Relaxed structures from a DFT study of the reaction O-AlH2(NEtMe2)* + O3 → O-AlH(NEtMe2)(OOOH)* (oxidant's insertion; following O-H* + AlH3(NEtMe2) → O-AlH2(NEtMe2)* + H2; the grafted Al is bonded to one O of the surface) on α-cristobalite SiO2(101) with 4.9 single silanols per nm²

They can include metastable forms and reference structures, such as a clean host or a free molecule. Learned potentials proposed many of the starting structures, and made any amorphous part.

A slab (AlC4H28NO64Si32), relaxed in r2SCAN+rVV10 with the first 40 atoms held:
130
Lattice="12.8567 0 0 -2.0524 12.6918 0 0 0 25" pbc="T T F"
H 7.08 2.814 6
H 3.353 5.987 6
H -0.375 9.16 6
H 8.755 12.333 6
H 1.73 0.184 6.474
H 10.859 3.357 6.474
H 7.132 6.53 6.474
H 3.405 9.703 6.474
O 5.86 1.102 7.332
O 2.133 4.275 7.332
O 11.262 7.448 7.332
O 7.535 10.621 7.332
Si 6.589 2.542 7.355
Si 2.862 5.715 7.355
Si -0.866 8.888 7.355
Si 8.264 12.061 7.355
Si 2.254 0.295 7.843
O 9.267 0.518 7.774
Si 11.383 3.467 7.843
O 5.539 3.691 7.774
Si 7.656 6.64 7.843
O 1.812 6.864 7.774
Si 3.929 9.813 7.843
O 10.941 10.037 7.774
O 0 2.816 7.898
O 9.129 5.989 7.898
O 5.402 9.162 7.898
O 1.675 12.335 7.898
Si 5.232 0.017 8.345
O 2.383 1.84 8.29
Si 1.505 3.19 8.345
O 11.512 5.013 8.29
Si 10.634 6.363 8.345
O 7.785 8.186 8.29
Si 6.907 9.536 8.345
O 4.058 11.358 8.29
O 7.806 2.577 8.414
O 4.078 5.75 8.414
O 0.351 8.923 8.414
O 9.481 12.096 8.414
Si 10.777 11.238 8.847
Si 9.108 1.72 8.853
O 10.408 2.678 8.863
Si 5.377 4.892 8.855
O 6.681 5.846 8.864
Si 1.649 8.064 8.851
O 2.953 9.018 8.865
O -0.775 12.19 8.866
O 5.24 0.648 9.833
O 1.529 3.84 9.817
O 10.677 7.007 9.821
O 6.925 10.166 9.832
O 1.443 7.474 10.34
O 10.538 10.662 10.337
O 8.949 1.154 10.358
O 5.188 4.326 10.358
O 0.141 2.116 11.227
O 9.226 5.319 11.205
O 1.777 11.652 11.249
Si 4.61 0.377 11.297
Si 0.883 3.557 11.26
Si 10.006 6.737 11.254
O 5.502 8.489 11.26
Si 6.283 9.909 11.288
O -0.169 4.731 11.619
O 8.981 7.932 11.597
O 3.592 1.576 11.68
O 5.27 11.107 11.657
Si 9.428 1.363 11.893
Si 5.676 4.517 11.892
Si 1.937 7.669 11.87
Si 11.075 10.826 11.852
O -0.316 10.182 11.997
O 7.156 3.913 12.111
O 3.41 7.048 12.079
O 10.904 0.759 12.151
O 9.542 2.929 12.28
O 5.791 6.078 12.295
O 2.053 9.223 12.27
O -1.652 12.382 12.277
O 5.79 0.393 12.401
Si 12.462 1.094 12.373
O 2.052 3.602 12.371
Si 8.697 4.299 12.355
O 11.162 6.746 12.388
Si 4.941 7.449 12.376
O 7.46 9.914 12.4
Si 1.211 10.606 12.361
Si -0.377 5.877 12.743
O 8.376 0.587 12.834
Si 3.359 2.739 12.786
O 4.646 3.718 12.85
O 0.898 6.865 12.823
Si 8.775 9.047 12.755
O 10.052 10.041 12.838
Si 5.072 12.253 12.791
O -0.127 1.78 13.833
O 8.907 5.027 13.806
O 5.07 8.135 13.848
O 1.335 11.252 13.801
H 0.808 1.847 14.086
O 2.925 2.134 14.227
H 9.805 4.974 14.16
O -0.721 5.185 14.181
H 8.68 7.36 14.211
H 5.957 8.185 14.222
O 8.498 8.308 14.179
H -0.355 4.308 14.34
H 4.68 10.679 14.347
O 4.911 11.609 14.266
H 3.462 1.48 14.716
H -0.842 9.916 14.75
H -1.036 12.184 14.855
H 1.219 8.65 15.359
Al 1.774 11.476 15.452
H -0.231 7.673 15.561
H 3.97 0.349 15.81
C -0.598 9.755 15.8
C 0.303 8.546 15.94
C -0.959 12.126 15.939
H 2.806 10.467 16.112
H 1.463 0.383 16.325
H -1.544 9.602 16.333
N -0.013 11.043 16.299
H 10.908 11.919 16.359
H 0.575 8.339 16.975
C 0.152 11.013 17.767
H 0.851 10.228 18.045
H 0.552 11.972 18.097
H -0.813 10.839 18.253

A slab (AlC4H28NO64Si32), relaxed in r2SCAN+rVV10 with the first 40 atoms held:
130
Lattice="12.8567 0 0 -2.0524 12.6918 0 0 0 25" pbc="T T F"
H 7.08 2.814 6
H 3.353 5.987 6
H -0.375 9.16 6
H 8.755 12.333 6
H 1.73 0.184 6.474
H 10.859 3.357 6.474
H 7.132 6.53 6.474
H 3.405 9.703 6.474
O 5.86 1.102 7.332
O 2.133 4.275 7.332
O 11.262 7.448 7.332
O 7.535 10.621 7.332
Si 6.589 2.542 7.355
Si 2.862 5.715 7.355
Si -0.866 8.888 7.355
Si 8.264 12.061 7.355
Si 2.254 0.294 7.843
O 9.266 0.518 7.774
Si 11.383 3.467 7.843
O 5.539 3.691 7.774
Si 7.656 6.64 7.843
O 1.812 6.864 7.774
Si 3.929 9.813 7.843
O 10.942 10.037 7.774
O 0 2.816 7.898
O 9.129 5.989 7.898
O 5.402 9.162 7.898
O 1.675 12.335 7.898
Si 5.232 0.017 8.345
O 2.383 1.84 8.29
Si 1.505 3.19 8.345
O 11.512 5.013 8.29
Si 10.634 6.363 8.345
O 7.785 8.186 8.29
Si 6.907 9.536 8.345
O 4.058 11.358 8.29
O 7.806 2.577 8.414
O 4.078 5.75 8.414
O 0.351 8.923 8.414
O 9.48 12.096 8.414
Si 10.776 11.238 8.846
Si 9.109 1.72 8.853
O 10.408 2.678 8.863
Si 5.377 4.892 8.856
O 6.681 5.846 8.864
Si 1.649 8.064 8.851
O 2.953 9.017 8.865
O -0.775 12.19 8.866
O 5.245 0.649 9.834
O 1.526 3.839 9.818
O 10.678 7.008 9.821
O 6.924 10.165 9.832
O 1.444 7.476 10.341
O 10.533 10.658 10.333
O 8.953 1.154 10.358
O 5.187 4.326 10.359
O 0.136 2.122 11.234
O 9.224 5.323 11.205
O 1.771 11.653 11.237
Si 4.61 0.375 11.295
Si 0.882 3.561 11.263
Si 10.006 6.739 11.254
O 5.506 8.49 11.266
Si 6.285 9.911 11.29
O -0.164 4.738 11.625
O 8.982 7.935 11.597
O 3.595 1.576 11.679
O 5.272 11.11 11.659
Si 11.074 10.824 11.845
Si 9.43 1.365 11.893
Si 5.676 4.517 11.893
Si 1.939 7.674 11.869
O -0.317 10.175 11.986
O 7.156 3.913 12.111
O 3.41 7.05 12.08
O 10.904 0.759 12.158
O 9.545 2.932 12.276
O 5.79 6.077 12.296
O 2.057 9.229 12.267
Si 1.207 10.608 12.349
O -1.65 12.38 12.265
O 5.783 0.38 12.408
Si 12.464 1.092 12.375
O 2.054 3.603 12.371
Si 8.697 4.3 12.354
O 11.16 6.748 12.39
Si 4.941 7.449 12.379
O 7.463 9.918 12.401
Si -0.376 5.887 12.746
O 8.372 0.596 12.832
Si 3.36 2.737 12.784
O 0.898 6.877 12.825
Si 8.777 9.049 12.755
O 10.055 10.043 12.838
Si 5.076 12.255 12.795
O 4.648 3.716 12.851
O -0.118 1.76 13.84
O 8.906 5.027 13.805
O 1.321 11.261 13.788
O 5.063 8.129 13.854
H 0.819 1.833 14.085
O 2.922 2.132 14.225
H 9.803 4.971 14.161
O -0.718 5.206 14.19
H 8.676 7.362 14.21
H 5.951 8.213 14.22
O 8.501 8.311 14.18
O 4.947 11.62 14.276
H -0.319 4.349 14.375
H 4.609 10.726 14.385
H 3.451 1.474 14.715
H -0.806 9.832 14.718
H -1.083 12.096 14.84
H 1.271 8.61 15.391
Al 1.745 11.463 15.444
H -0.166 7.605 15.535
H 3.914 0.33 15.832
C -0.581 9.678 15.774
C 0.336 8.485 15.938
C -1 12.04 15.924
H 2.812 10.467 16.07
H 1.405 0.305 16.306
H -1.537 9.51 16.286
N -0.03 10.977 16.282
H 10.874 11.813 16.348
H 0.574 8.276 16.981
C 0.131 10.945 17.75
H 0.86 10.186 18.026
H 0.492 11.916 18.087
H -0.828 10.729 18.232

A slab (AlC4H28NO67Si32), relaxed in r2SCAN+rVV10 with the first 40 atoms held:
133
Lattice="12.8567 0 0 -2.0524 12.6918 0 0 0 25" pbc="T T F"
H 7.08 2.814 6
H 3.353 5.987 6
H -0.375 9.16 6
H 8.755 12.333 6
H 1.73 0.184 6.474
H 10.859 3.357 6.474
H 7.132 6.53 6.474
H 3.405 9.703 6.474
O 5.86 1.102 7.332
O 2.133 4.275 7.332
O 11.262 7.448 7.332
O 7.535 10.621 7.332
Si 6.589 2.542 7.355
Si 2.862 5.715 7.355
Si -0.866 8.888 7.355
Si 8.264 12.061 7.355
Si 2.254 0.295 7.843
O 9.267 0.518 7.774
Si 11.383 3.467 7.843
O 5.539 3.691 7.774
Si 7.656 6.64 7.843
O 1.812 6.864 7.774
Si 3.929 9.813 7.843
O 10.941 10.037 7.774
O 0 2.816 7.898
O 9.129 5.989 7.898
O 5.402 9.162 7.898
O 1.675 12.335 7.898
Si 5.232 0.017 8.345
O 2.383 1.84 8.29
Si 1.505 3.19 8.345
O 11.512 5.013 8.29
Si 10.634 6.363 8.345
O 7.785 8.186 8.29
Si 6.907 9.536 8.345
O 4.058 11.358 8.29
O 7.806 2.577 8.414
O 4.078 5.75 8.414
O 0.351 8.923 8.414
O 9.481 12.096 8.414
Si 10.774 11.237 8.845
Si 9.11 1.721 8.854
O 10.408 2.679 8.863
Si 5.378 4.892 8.856
O 6.681 5.847 8.863
Si 1.649 8.064 8.85
O 2.953 9.019 8.865
O -0.775 12.187 8.867
O 5.233 0.639 9.84
O 1.526 3.839 9.817
O 10.682 7.007 9.821
O 6.937 10.172 9.828
O 1.451 7.471 10.339
O 10.509 10.653 10.326
O 8.96 1.155 10.362
O 5.192 4.334 10.362
O 0.162 2.111 11.243
O 9.248 5.307 11.205
O 5.512 8.482 11.232
Si 4.608 0.385 11.311
Si 0.894 3.557 11.267
Si 10.019 6.729 11.256
Si 6.296 9.898 11.278
O 1.767 11.665 11.284
O -0.165 4.726 11.628
O 8.984 7.916 11.601
O 3.611 1.593 11.704
O 5.278 11.091 11.655
Si 11.069 10.808 11.831
Si 9.449 1.36 11.895
Si 5.687 4.524 11.895
Si 1.946 7.668 11.867
O -0.325 10.147 11.927
O 7.167 3.917 12.102
O 3.425 7.059 12.08
O 10.923 0.758 12.158
O 9.548 2.922 12.295
O 5.81 6.087 12.299
O 2.053 9.224 12.267
O -1.641 12.359 12.258
O 5.804 0.382 12.403
Si 12.488 1.077 12.381
O 2.067 3.619 12.368
Si 8.707 4.296 12.358
O 11.175 6.748 12.39
Si 4.957 7.455 12.363
O 7.465 9.903 12.399
Si 1.178 10.588 12.351
Si -0.367 5.877 12.748
O 8.396 0.569 12.832
Si 3.37 2.759 12.812
O 0.915 6.859 12.823
Si 8.78 9.033 12.755
O 10.057 10.028 12.835
Si 5.088 12.249 12.769
O 4.659 3.738 12.858
O -0.089 1.734 13.848
O 8.914 5.032 13.804
O 5.11 8.174 13.822
O 1.222 11.188 13.817
H 0.85 1.817 14.087
H 9.805 4.958 14.174
O -0.712 5.198 14.192
H 8.701 7.358 14.224
H 5.989 8.136 14.219
O 8.496 8.301 14.181
O 2.94 2.173 14.252
H 4.827 10.619 14.304
O 4.925 11.578 14.251
H -0.305 4.347 14.382
H 3.533 1.588 14.791
H 0.506 8.79 14.82
H -1.201 9.265 14.79
H -1.168 11.45 14.932
C -0.409 8.846 15.411
Al 1.817 11.3 15.418
O 4.187 0.345 15.642
H 6.698 0.122 15.691
H -0.694 7.822 15.661
H 1.399 0.176 15.854
C -0.95 11.822 15.929
H 2.855 10.26 16.002
O 6.369 0.939 16.117
N 0.168 11.054 16.529
H -1.84 11.74 16.56
O 5.166 0.505 16.711
C -0.202 9.613 16.701
H 0.607 9.159 17.277
H -1.108 9.586 17.318
H 0.695 12.673 17.777
C 0.462 11.614 17.871
H 1.322 11.096 18.297
H -0.404 11.483 18.526

A slab (AlC4H28NO67Si32, net moment 2 μB), relaxed in r2SCAN+rVV10 with the first 40 atoms held:
133
Lattice="12.8567 0 0 -2.0524 12.6918 0 0 0 25" pbc="T T F"
H 7.08 2.814 6
H 3.353 5.987 6
H -0.375 9.16 6
H 8.755 12.333 6
H 1.73 0.184 6.474
H 10.859 3.357 6.474
H 7.132 6.53 6.474
H 3.405 9.703 6.474
O 5.86 1.102 7.332
O 2.133 4.275 7.332
O 11.262 7.448 7.332
O 7.535 10.621 7.332
Si 6.589 2.542 7.355
Si 2.862 5.715 7.355
Si -0.866 8.888 7.355
Si 8.264 12.061 7.355
Si 2.254 0.295 7.843
O 9.267 0.518 7.774
Si 11.383 3.467 7.843
O 5.539 3.691 7.774
Si 7.656 6.64 7.843
O 1.812 6.864 7.774
Si 3.929 9.813 7.843
O 10.941 10.037 7.774
O 0 2.816 7.898
O 9.129 5.989 7.898
O 5.402 9.162 7.898
O 1.675 12.335 7.898
Si 5.232 0.017 8.345
O 2.383 1.84 8.29
Si 1.505 3.19 8.345
O 11.512 5.013 8.29
Si 10.634 6.363 8.345
O 7.785 8.186 8.29
Si 6.907 9.536 8.345
O 4.058 11.358 8.29
O 7.806 2.577 8.414
O 4.078 5.75 8.414
O 0.351 8.923 8.414
O 9.481 12.096 8.414
Si 5.374 4.89 8.842
Si 1.653 8.065 8.847
Si 9.104 1.718 8.86
O 10.407 2.674 8.865
O 6.679 5.844 8.866
O 2.953 9.024 8.863
Si 10.783 11.237 8.854
O -0.776 12.198 8.862
O 5.251 0.686 9.812
O 1.51 3.835 9.822
O 10.64 6.99 9.836
O 6.919 10.207 9.81
O 5.146 4.276 10.316
O 1.491 7.463 10.336
O 8.921 1.158 10.371
O 10.627 10.648 10.352
O 5.566 8.494 11.237
O 1.753 11.716 11.216
Si 4.588 0.438 11.256
O 0.088 2.185 11.28
Si 0.871 3.604 11.282
O 9.258 5.317 11.313
Si 10.039 6.737 11.311
Si 6.299 9.937 11.27
O 3.587 1.64 11.642
O -0.134 4.814 11.642
O 9.004 7.917 11.704
O 5.245 11.095 11.661
Si 5.701 4.471 11.818
Si 2.012 7.707 11.849
Si 9.406 1.322 11.911
Si -1.727 10.866 11.88
O 7.164 3.816 11.972
O 10.883 0.712 12.128
O 3.484 7.084 12.091
O -0.255 10.262 12.145
O 5.878 6.04 12.158
O 2.132 9.278 12.177
O -1.635 12.436 12.239
O 9.516 2.875 12.349
Si 5.044 7.41 12.324
O 7.503 9.996 12.345
O 5.769 0.434 12.368
Si 12.427 1.111 12.384
O 2.055 3.635 12.378
Si 8.668 4.246 12.381
O 11.22 6.776 12.41
Si 1.3 10.655 12.366
Si 3.368 2.787 12.772
O 4.67 3.75 12.831
Si -0.292 5.954 12.791
O 0.973 6.959 12.835
Si 8.792 9.113 12.774
O 10.088 10.078 12.839
Si 5.016 12.238 12.787
O 8.372 0.505 12.862
O 5.298 7.988 13.823
O 1.644 11.277 13.802
O -0.26 1.741 13.873
O 8.801 4.841 13.887
H 8.621 5.774 14.04
H 6.214 7.957 14.125
H 0.642 1.93 14.162
O 3.012 2.159 14.222
O 8.444 8.435 14.214
O 4.598 11.583 14.21
O -0.396 5.321 14.276
H 11.777 4.662 14.424
H 3.691 1.602 14.649
H 3.267 9.079 14.601
H 7.927 9.026 14.803
Al 2.947 11.884 14.759
H 5.941 10.378 14.949
O 9.443 11.951 15.161
H 4.844 0.701 15.263
H 2.47 7.705 15.344
O 6.661 10.087 15.541
O 8.491 12.618 15.484
C 2.974 8.648 15.558
H 1.097 9.666 15.759
H 7.067 10.917 15.811
H 3.882 8.421 16.113
C 2.033 9.557 16.307
N 2.567 10.946 16.493
H 0.638 11.802 16.506
H 4.567 10.365 16.886
C 1.506 11.741 17.162
H 1.8 9.162 17.303
H 3.924 0.053 17.365
C 3.773 10.943 17.352
H 4.114 11.971 17.482
H 1.222 11.253 18.098
H 3.532 10.518 18.331

A slab (AlC4H28NO67Si32), relaxed in r2SCAN+rVV10 with the first 40 atoms held:
133
Lattice="12.8567 0 0 -2.0524 12.6918 0 0 0 25" pbc="T T F"
H 7.08 2.814 6
H 3.353 5.987 6
H -0.375 9.16 6
H 8.755 12.333 6
H 1.73 0.184 6.474
H 10.859 3.357 6.474
H 7.132 6.53 6.474
H 3.405 9.703 6.474
O 5.86 1.102 7.332
O 2.133 4.275 7.332
O 11.262 7.448 7.332
O 7.535 10.621 7.332
Si 6.589 2.542 7.355
Si 2.862 5.715 7.355
Si -0.866 8.888 7.355
Si 8.264 12.061 7.355
Si 2.254 0.295 7.843
O 9.267 0.518 7.774
Si 11.383 3.467 7.843
O 5.539 3.691 7.774
Si 7.656 6.64 7.843
O 1.812 6.864 7.774
Si 3.929 9.813 7.843
O 10.941 10.037 7.774
O 0 2.816 7.898
O 9.129 5.989 7.898
O 5.402 9.162 7.898
O 1.675 12.335 7.898
Si 5.232 0.017 8.345
O 2.383 1.84 8.29
Si 1.505 3.19 8.345
O 11.512 5.013 8.29
Si 10.634 6.363 8.345
O 7.785 8.186 8.29
Si 6.907 9.536 8.345
O 4.058 11.358 8.29
O 7.806 2.577 8.414
O 4.078 5.75 8.414
O 0.351 8.923 8.414
O 9.481 12.096 8.414
Si 5.376 4.893 8.848
Si 1.646 8.062 8.839
Si 9.106 1.72 8.856
O 10.408 2.675 8.864
O 6.679 5.848 8.865
O 2.953 9.015 8.865
Si 10.785 11.236 8.855
O -0.776 12.2 8.862
O 5.256 0.705 9.8
O 1.518 3.819 9.834
O 10.668 7.001 9.825
O 6.903 10.158 9.84
O 5.169 4.321 10.343
O 1.414 7.427 10.301
O 8.929 1.158 10.364
O 10.646 10.644 10.354
Si 4.597 0.42 11.24
O 1.822 11.67 11.165
O 0.119 2.157 11.299
Si 0.896 3.578 11.302
O 9.249 5.347 11.279
Si 10.053 6.754 11.291
Si 6.324 9.928 11.327
O 5.556 8.506 11.371
O 3.561 1.588 11.633
O -0.117 4.778 11.673
O 9.039 7.957 11.656
O 5.291 11.114 11.712
Si 1.997 7.641 11.789
Si 9.445 1.354 11.89
Si 5.707 4.477 11.859
O 3.459 6.961 11.913
Si -1.677 10.847 11.874
O 7.184 3.852 12.002
O 10.905 0.708 12.105
O 2.18 9.206 12.101
O -0.196 10.251 12.116
O -1.603 12.414 12.25
O 5.793 0.479 12.33
O 9.561 2.911 12.301
O 5.834 6.03 12.307
Si 1.382 10.599 12.313
Si 12.449 1.083 12.396
O 2.076 3.591 12.408
Si 8.702 4.275 12.366
O 11.228 6.766 12.396
Si 4.951 7.384 12.362
O 7.539 9.988 12.392
Si 5.038 12.328 12.746
Si 3.386 2.725 12.782
O 4.691 3.683 12.832
Si -0.294 5.938 12.796
O 0.985 6.927 12.825
Si 8.844 9.105 12.78
O 10.15 10.058 12.847
O 8.395 0.574 12.855
O 1.779 11.196 13.726
O -0.266 1.683 13.897
O 8.89 4.874 13.866
O 4.999 8.031 13.856
H 8.674 5.799 14.028
H 0.621 1.92 14.194
O 3.064 2.076 14.23
O 8.585 8.372 14.209
O 4.608 11.748 14.232
O -0.424 5.347 14.297
H 11.653 4.816 14.487
H 4.985 7.434 14.607
H 3.714 1.491 14.658
H 7.831 8.705 14.715
H 5.278 11.238 14.727
H -0.054 9.784 14.944
H -0.3 12.049 15.025
H 2.143 8.651 15.149
Al 2.666 11.504 15.182
O 6.384 10.022 15.524
H 4.705 0.364 15.623
H 0.832 7.586 15.642
C 1.37 8.498 15.904
C 0.385 9.65 15.934
H 3.554 10.429 16.037
C -0.075 12.002 16.089
N 0.959 10.972 16.326
H 2.347 0.28 16.419
O 5.617 9.582 16.468
H -0.438 9.431 16.627
H -0.987 11.756 16.644
O 5.661 8.344 16.688
H 1.857 8.337 16.866
C 1.318 10.982 17.754
H 2.065 10.218 17.954
H 1.742 11.955 18.005
H 0.433 10.805 18.374

A slab (AlC4H28NO67Si32, net moment 2 μB), relaxed in r2SCAN+rVV10 with the first 40 atoms held:
133
Lattice="12.8567 0 0 -2.0524 12.6918 0 0 0 25" pbc="T T F"
H 7.08 2.814 6
H 3.353 5.987 6
H -0.375 9.16 6
H 8.755 12.333 6
H 1.73 0.184 6.474
H 10.859 3.357 6.474
H 7.132 6.53 6.474
H 3.405 9.703 6.474
O 5.86 1.102 7.332
O 2.133 4.275 7.332
O 11.262 7.448 7.332
O 7.535 10.621 7.332
Si 6.589 2.542 7.355
Si 2.862 5.715 7.355
Si -0.866 8.888 7.355
Si 8.264 12.061 7.355
Si 2.254 0.295 7.843
O 9.267 0.518 7.774
Si 11.383 3.467 7.843
O 5.539 3.691 7.774
Si 7.656 6.64 7.843
O 1.812 6.864 7.774
Si 3.929 9.813 7.843
O 10.941 10.037 7.774
O 0 2.816 7.898
O 9.129 5.989 7.898
O 5.402 9.162 7.898
O 1.675 12.335 7.898
Si 5.232 0.017 8.345
O 2.383 1.84 8.29
Si 1.505 3.19 8.345
O 11.512 5.013 8.29
Si 10.634 6.363 8.345
O 7.785 8.186 8.29
Si 6.907 9.536 8.345
O 4.058 11.358 8.29
O 7.806 2.577 8.414
O 4.078 5.75 8.414
O 0.351 8.923 8.414
O 9.481 12.096 8.414
Si 5.377 4.889 8.849
Si 1.646 8.064 8.848
Si 9.106 1.719 8.857
O 10.408 2.675 8.863
O 6.678 5.849 8.864
O 2.954 9.015 8.865
Si 10.786 11.239 8.852
O -0.775 12.201 8.862
O 5.238 0.689 9.811
O 1.533 3.848 9.812
O 10.652 7.011 9.824
O 6.9 10.149 9.842
O 5.194 4.27 10.328
O 1.402 7.482 10.332
O 8.936 1.156 10.367
O 10.648 10.661 10.356
O 0.075 2.186 11.223
Si 0.858 3.604 11.247
O 1.811 11.686 11.249
Si 4.59 0.44 11.261
O 9.217 5.353 11.251
Si 10.007 6.766 11.276
Si 6.299 9.953 11.328
O 5.505 8.554 11.417
O 3.554 1.62 11.642
O -0.165 4.805 11.581
O 8.995 7.972 11.644
O 5.303 11.173 11.686
Si 1.957 7.663 11.841
Si 9.422 1.373 11.901
Si 5.685 4.505 11.853
Si -1.699 10.894 11.88
O 3.416 6.994 11.954
O 7.156 3.885 12.101
O 10.893 0.758 12.155
O 5.818 6.072 12.177
O 2.109 9.222 12.229
O -0.233 10.294 12.165
O -1.618 12.466 12.236
O 9.549 2.941 12.272
O 5.781 0.492 12.358
Si 12.444 1.139 12.366
O 2.016 3.634 12.372
Si 8.686 4.302 12.371
O 11.177 6.79 12.395
Si 4.921 7.399 12.401
O 7.518 10.004 12.397
Si 1.333 10.635 12.401
Si -0.362 5.919 12.741
Si 3.336 2.783 12.758
O 4.633 3.745 12.821
O 0.92 6.901 12.834
Si 8.835 9.135 12.758
O 10.108 10.119 12.835
Si 5.038 12.321 12.797
O 8.377 0.608 12.874
O -0.163 1.818 13.832
O 8.861 4.992 13.841
O 1.688 11.262 13.834
O 4.924 7.8 13.944
H 0.759 1.81 14.132
O 2.954 2.157 14.206
H 9.766 5.011 14.179
O -0.693 5.186 14.16
O 8.619 8.49 14.242
O 4.623 11.683 14.228
H -0.365 4.287 14.271
H 8.489 7.536 14.288
H 5.448 8.496 14.41
H 3.643 1.609 14.636
H 3.053 9.1 14.764
Al 2.966 11.953 14.771
H 5.889 10.465 14.909
O 8.57 11.884 14.942
H 7.121 9.505 15.074
H 4.822 0.793 15.18
O 6.197 9.642 15.331
O 10.118 0.179 15.417
H 2.207 7.852 15.649
C 2.798 8.761 15.768
H 1.029 9.948 16.018
H 3.721 8.492 16.278
C 1.988 9.79 16.512
N 2.644 11.138 16.579
H 0.791 12.147 16.706
H 4.617 10.408 16.861
C 3.912 11.077 17.346
C 1.706 12.045 17.289
H 4.213 0.333 17.41
H 4.346 12.076 17.388
H 1.792 9.477 17.545
H 1.467 11.624 18.269
H 3.711 10.729 18.363

A slab (AlC4H28NO67Si32), relaxed in r2SCAN+rVV10 with the first 40 atoms held:
133
Lattice="12.8567 0 0 -2.0524 12.6918 0 0 0 25" pbc="T T F"
H 7.08 2.814 6
H 3.353 5.987 6
H -0.375 9.16 6
H 8.755 12.333 6
H 1.73 0.184 6.474
H 10.859 3.357 6.474
H 7.132 6.53 6.474
H 3.405 9.703 6.474
O 5.86 1.102 7.332
O 2.133 4.275 7.332
O 11.262 7.448 7.332
O 7.535 10.621 7.332
Si 6.589 2.542 7.355
Si 2.862 5.715 7.355
Si -0.866 8.888 7.355
Si 8.264 12.061 7.355
Si 2.254 0.294 7.843
O 9.266 0.518 7.774
Si 11.383 3.467 7.843
O 5.539 3.691 7.774
Si 7.656 6.64 7.843
O 1.812 6.864 7.774
Si 3.929 9.813 7.843
O 10.942 10.037 7.774
O 0 2.816 7.898
O 9.129 5.989 7.898
O 5.402 9.162 7.898
O 1.675 12.335 7.898
Si 5.232 0.017 8.345
O 2.383 1.84 8.29
Si 1.505 3.19 8.345
O 11.512 5.013 8.29
Si 10.634 6.363 8.345
O 7.785 8.186 8.29
Si 6.907 9.536 8.345
O 4.058 11.358 8.29
O 7.806 2.577 8.414
O 4.078 5.75 8.414
O 0.351 8.923 8.414
O 9.48 12.096 8.414
Si 1.646 8.064 8.847
Si 10.777 11.24 8.843
Si 9.107 1.719 8.855
O 10.408 2.676 8.863
Si 5.376 4.892 8.856
O 6.681 5.845 8.865
O 2.955 9.013 8.867
O -0.773 12.19 8.866
O 5.254 0.652 9.83
O 1.553 3.841 9.816
O 10.663 6.994 9.831
O 6.945 10.147 9.839
O 1.404 7.473 10.33
O 10.542 10.672 10.333
O 8.946 1.143 10.357
O 5.177 4.337 10.362
O 0.157 2.098 11.186
O 1.866 11.599 11.24
Si 4.653 0.347 11.298
Si 0.91 3.53 11.253
O 9.266 5.303 11.262
Si 10.04 6.724 11.291
O 5.577 8.449 11.298
Si 6.343 9.877 11.31
O -0.142 4.697 11.624
O 3.603 1.511 11.7
O 9.026 7.918 11.673
O 5.313 11.063 11.674
Si 1.951 7.634 11.84
Si -1.73 10.84 11.828
Si 9.445 1.331 11.889
Si 5.681 4.492 11.895
O -0.268 10.179 11.926
O 3.427 6.994 11.958
O 10.931 0.732 12.114
O 7.164 3.885 12.067
Si 12.483 1.085 12.34
O 9.548 2.894 12.288
O 2.078 9.174 12.287
Si 1.253 10.571 12.342
O -1.594 12.394 12.262
O 5.843 0.389 12.39
O 2.071 3.542 12.373
Si 8.697 4.263 12.373
O 5.775 6.039 12.361
O 11.226 6.724 12.394
Si 4.933 7.419 12.365
O 7.521 9.896 12.417
O 8.421 0.53 12.842
Si 3.38 2.685 12.792
O 4.668 3.66 12.844
Si -0.33 5.838 12.755
O 0.961 6.814 12.833
Si 8.858 9.07 12.805
O 10.123 10.076 12.838
Si 5.098 12.218 12.794
O -0.131 1.799 13.794
O 5.023 8.186 13.799
O 1.33 11.223 13.782
O 8.817 4.937 13.851
H 0.799 1.857 14.067
O 2.967 2.091 14.248
H 9.708 5.047 14.202
O -0.617 5.14 14.2
H -0.424 4.196 14.258
O 8.779 8.436 14.294
H 4.982 10.611 14.34
O 4.832 11.559 14.25
H 8.237 7.649 14.403
H 4.51 7.827 14.535
O 3.203 5.536 14.576
H 3.514 1.427 14.705
H -1.033 10.129 14.73
H -0.942 12.376 14.928
H 0.902 8.638 15.111
H -0.621 7.793 15.387
Al 1.803 11.369 15.431
O 2.606 6.141 15.505
H 4.11 0.22 15.822
C 0.029 8.585 15.762
C -0.751 9.881 15.752
O 3.093 7.262 15.875
C -0.853 12.261 16.007
H 2.725 10.239 16.074
H 11.176 9.784 16.325
N -0.016 11.072 16.292
H 1.67 0.457 16.428
H -1.851 12.132 16.437
H 0.363 8.296 16.759
C 0.175 10.952 17.751
H 0.791 10.084 17.973
H 0.685 11.844 18.116
H -0.792 10.859 18.254
